DFT results

diamond cubic Si (Fd-3m), As_i center, charge 0, spin 1/2, about Cs symmetry, nucleus: Si with 4 Si at 2.36 to 2.39 Å, 3.04 Å from the atom with the most spin, mean of 2 alike by PBEsol on HSE06 geometries (remark: the isotropic part lacks core polarization) -> isotropic hyperfine interaction with the ²⁹Si nucleus -63.0 MHz, silicon-29 dipolar hyperfine coupling constant (A∥ − A_iso)/2 -1.28 MHz
β-Si3N4 (P63/m), interstitial Fe, charge +2, spin 2, about Ci symmetry, nucleus: Si with 4 N at 1.72 to 1.78 Å, 3.47 Å from the atom with the most spin, mean of 2 alike, the highest in isotropic coupling's size of 3 such by HSE06 hybrid DFT (remark: the isotropic part lacks core polarization) -> isotropic hyperfine interaction with the ²⁹Si nucleus 0.38 MHz, silicon-29 dipolar hyperfine coupling constant (A∥ − A_iso)/2 -0.33 MHz
4H-SiC, H_i–Al_Si pair, 4H polytype, charge -1, spin 1/2, on the quasi-cubic site of Si, about Cs symmetry, nucleus: Si with 4 C at 1.88 to 1.89 Å, 3.98 Å from the atom with the most spin by r²SCAN on HSE06 geometries (remark: this charge is never the stable one; the isotropic part lacks core polarization) -> isotropic hyperfine interaction with the ²⁹Si nucleus -33.1 MHz, silicon-29 dipolar hyperfine coupling constant (A∥ − A_iso)/2 -2.99 MHz
quartz (SiO2) (P3221), N_O–B_Si pair, charge -1, spin 1/2, about C1 symmetry, nucleus: Si with 4 O at 1.58 to 1.63 Å, 3.71 Å from the atom with the most spin by DD-PBE0 on HSE06 geometries (remark: the isotropic part lacks core polarization) -> isotropic hyperfine interaction with the ²⁹Si nucleus -2.31 MHz, silicon-29 dipolar hyperfine coupling constant (A∥ − A_iso)/2 -0.49 MHz
Si2N2O (Cmc21), F on O's site next to a vacancy of N, charge -1, spin 1/2, about C1 symmetry, nucleus: Si with 1 O at 1.63 Å and 3 N at 1.72 to 1.73 Å, 2.99 Å from the atom with the most spin by r²SCAN on HSE06 geometries (remark: the isotropic part lacks core polarization) -> isotropic hyperfine interaction with the ²⁹Si nucleus -34.9 MHz, silicon-29 dipolar hyperfine coupling constant (A∥ − A_iso)/2 -2.08 MHz